{"formula": "Ir₇Rh₂", "sg": "P3̄1m, No. 162", "xc": "BEEF-vdW", "density of states within about 0.2 eV of the Fermi level [states/eV per atom]": 1.056}
{"formula": "UOSe", "sg": "P4/nmm", "case": "(100) surface, 3.8 Å film", "xc": "MS0", "remark": "doubtful", "density of states within about 0.2 eV of the Fermi level [states/eV per atom]": 0.699, "spin polarisation near the Fermi level [%]": 100}
{"formula": "Ir", "sg": "P6₃/mmc, No. 194", "xc": "hybrid DFT (HSE06)", "density of states within about 0.2 eV of the Fermi level [states/eV per atom]": 0.771, "mean Fermi velocity [10⁵ m/s]": 7.294}
{"formula": "Ta₂W₃", "sg": "R3̄m, No. 166", "xc": "SG4", "density of states within about 0.2 eV of the Fermi level [states/eV per atom]": 0.415}
{"formula": "(101̄0)-oriented MnCu₄In surface", "sg": "P6₃mc, No. 186", "case": "12.7 Å slab", "xc": "HSE12", "density of states within about 0.2 eV of the Fermi level [states/eV per atom]": 0.250, "spin polarisation near the Fermi level [%]": 0.99}
{"formula": "(100)-oriented LaPdSn₂ surface", "sg": "Cmcm, No. 63", "case": "6.7 Å slab", "xc": "hybrid DFT (HSE06)", "density of states within about 0.2 eV of the Fermi level [states/eV per atom]": 0.626}
{"formula": "Sr2CuO2ClBr", "sg": "I4mm", "case": "(100) surface, 3.9 Å film", "xc": "DFT (PBEsol)", "density of states within about 0.2 eV of the Fermi level [states/eV per atom]": 0.248}
{"formula": "(001)-oriented Zr₃Ga₃Al surface", "sg": "C2/m, No. 12", "case": "12.6 Å slab", "xc": "DFT-LDA", "density of states within about 0.2 eV of the Fermi level [states/eV per atom]": 0.574}
{"formula": "(100)-oriented WPt₂Ni surface", "sg": "I4/mmm, No. 139", "case": "9.5 Å slab", "xc": "DFT (r2SCAN)", "density of states within about 0.2 eV of the Fermi level [states/eV per atom]": 0.667}
{"formula": "(0001)-oriented Fe₂Ni₇ surface", "sg": "P3̄1m, No. 162", "case": "18.1 Å slab", "xc": "WC", "density of states within about 0.2 eV of the Fermi level [states/eV per atom]": 1.054, "spin polarisation near the Fermi level [%]": -68.33, "largest spin moment on one atom [μB]": 2.663}
{"formula": "Pt7Ag6", "sg": "R-3m", "case": "(10-11) surface, 13.5 Å film", "xc": "DFT (r2SCAN)", "density of states within about 0.2 eV of the Fermi level [states/eV per atom]": 0.538}
{"formula": "Ti2TaNi2Al5", "sg": "P4/mbm", "case": "(101) surface, 7.1 Å film", "xc": "vdW-DF2", "density of states within about 0.2 eV of the Fermi level [states/eV per atom]": 0.841}